Calculated properties

crystal, case, method, remark, total spin magnetic moment (q = +2) [Bohr magnetons], "d_min(Si–Si) across the vacancy, q = +2 [angstrom]"
O vacancy near the interface of Al₂O₃/SiO₂ on Si(001), "1.4 Å into the amorphous SiO2 from interface 4, the lower (001) face of Si against SiO2, at a site bonded to 2 Si", HSE06, one site in one model, 0.00, 6.19